| Compound | Symmetry | Case | Functional | Remark | Result |
|---|---|---|---|---|---|
| Ca2Mn2C3 | C2/m, no. 12 | - | r²SCAN | - | product of resistivity and electron mean free path along the least favourable axis 90.2 ×10⁻¹⁶ Ω m² |
| Y3Ag3TiS8 | R-3m, no. 166 | - | r2SCAN shifted to the HSE06 gap | - | static refractive index n(0) 2.65; high-frequency relative permittivity 7.01; real part of the complex refractive index at 589 nm 3.26; long-wavelength birefringence 0.088; birefringence value (Δn) at λ = 589 nm 0.198; threshold energy for direct absorption of 1 per micrometer 1.98 eV |
| ScZr2Al6 | P6/mmm | - | r²SCAN | - | Sc-3d N(EF) per eV per Sc atom 0.50; Zr-4d N(EF) per eV per Zr atom 0.75; Al-3p N(EF) per eV per Al atom 0.13 |
| Rh6AuIn5 | Cmmm, no. 65 | - | r²SCAN | - | product of resistivity and electron mean free path along the least favourable axis 24.8 ×10⁻¹⁶ Ω m² |
| Hf3V8W | P3m1, no. 156 | - | r²SCAN | - | shear elastic modulus 12.7 GPa; modulus of elasticity 37.2 GPa; Poisson coefficient 0.46; volumetric mass density 10 g/cm³; modulus of hydrostatic compression 174 GPa; universal anisotropy index A^U 2.1 |
| TiVGa2 | P4/mmm | - | r²SCAN | - | ⟨ε2^inter⟩ (800–2500 nm) 30 |
| Mo2IrPt | Pmmm, no. 47 | - | r²SCAN | - | L* 84; a* (CIELAB colour) -1; yellowness (b*) 1; chroma in the CIE L*a*b* colour space 1 |
| TaNbWMn | F-43m, no. 216 | - | r²SCAN | - | ΔHf 0.02 eV atom⁻¹ |
| Mg4Rh7As6 | Im-3m, no. 229 | - | r²SCAN | - | Rh-4d N(EF) per eV per Rh atom 0.47; As-4s N(EF) per eV per As atom 0.066; As-4p N(EF) per eV per As atom 0.23 |
| Zr2Ti3Ir | P6_3/mmc, no. 194 | 193Ir Mössbauer spectrum | r²SCAN | - | Ir Mössbauer isomer shift with respect to iridium metal 2.38 mm/s |
| Ni4Rh4Zn | I4/mmm, no. 139 | - | r²SCAN | - | saturation magnetisation μ_0M_s 0.71 T; spin polarization at the Fermi level -43 % |
| Ac3PtO6 | P2/m | - | r²SCAN | - | Bader volume averaged over Pt sites 19.9 Å3; Bader volume averaged over Ac sites 21.3 Å3; Bader volume averaged over O sites 14.1 Å3 |
| AuSeO3 | P-1, no. 2 | - | r2SCAN+rVV10 | - | nearest-neighbour bond length d(Se–O) 1.69 angstrom; nearest-neighbour bond length d(Au–O) 2.00 angstrom |
| NiBi3 | P2_1/m, no. 11 | - | r2SCAN+rVV10 | - | electric field gradient Vzz at Ni 1.00 ×10²¹ V/m²; Ni quadrupolar asymmetry parameter ηQ 0.56; magnitude of e²qQ/h at the Ni site 3.92 MHz; highest nuclear quadrupole resonance frequency of nickel 2.06 MHz |
| NaScVBr6 | P-31c, no. 163 | - | r2SCAN+U+rVV10 | - | magnitude of e²qQ/h at the Sc site 0.282 MHz; highest nuclear quadrupole resonance frequency of scandium 0.060 MHz; electric field gradient Vzz at V -0.133 ×10²¹ V/m²; V quadrupolar asymmetry parameter ηQ 0.00; magnitude of e²qQ/h at the V site 0.167 MHz; highest nuclear quadrupole resonance frequency of vanadium 0.036 MHz |
| C18H16FNO | P2_1, no. 4 | - | r2SCAN+rVV10 | - | hole effective mass along b 11 m_0; hole effective mass along [100] 19 m_0 |
| Zr(C2O4)(OH)2 | C2/c, no. 15 | - | r²SCAN | - | ΔHf -1.85 eV atom⁻¹ |
| La6GeSb5 | C2/m, no. 12 | - | r2SCAN+rVV10 | - | C44 43.0 GPa; C55 42.7 GPa; C66 29.5 GPa; C15 -19.2 GPa; C25 19.7 GPa; C35 0.2 GPa |
| Au3Sb2 | P-3m1, no. 164 | - | r²SCAN | - | R(450 nm) 76 %; R(550 nm) 76 %; R(633 nm) 75 %; R(650 nm) 75 % |
| Mn2Ir5GaB2 | P4/mbm, no. 127 | - | r²SCAN | - | number of 4p electrons per gallium atom in filled states 2.4; occupied Ga 4p band centre relative to EF -4.56 eV; number of 2p electrons per boron atom in filled states 2.6; occupied B 2p band centre relative to EF -5.52 eV |
| Ba2SrLaO4 | P2/m, no. 10 | - | r²SCAN | metallic, and in good metals electrons carry most of the heat | ratio of bulk modulus to shear modulus 1.89; longitudinal sound velocity 5.03 km/s; S-wave velocity VS 2.80 km/s; average elastic wave velocity vm 3.12 km/s; Debye temperature TD 348 K; glass limit of κ_lat 0.83 W m⁻¹ K⁻¹ |
| K3Ac2BiSe6 | C2/m, no. 12 | - | r2SCAN+rVV10 shifted to the HSE06 gap | - | static refractive index n(0) 2.40; high-frequency relative permittivity 5.76; real part of the complex refractive index at 589 nm 2.59; long-wavelength birefringence 0.140; birefringence value (Δn) at λ = 589 nm 0.190; Abbe number Vd 9.4 |
| SrCaAu2Bi2 | P-3m1, no. 164 | - | r2SCAN+rVV10 | - | nearest-neighbour bond length d(Au–Bi) 2.79 angstrom; nearest-neighbour bond length d(Ca–Au) 3.28 angstrom; nearest-neighbour bond length d(Sr–Bi) 3.46 angstrom |
| LaGa | Pm-3m, no. 221 | - | r²SCAN | - | number of 5d electrons per lanthanum atom in filled states 2.2; occupied La 5d band centre relative to EF -1.90 eV; number of 4f electrons per lanthanum atom in filled states 0.2; occupied La 4f band centre relative to EF -0.98 eV; number of 4s electrons per gallium atom in filled states 1.2; occupied Ga 4s band centre relative to EF -5.84 eV |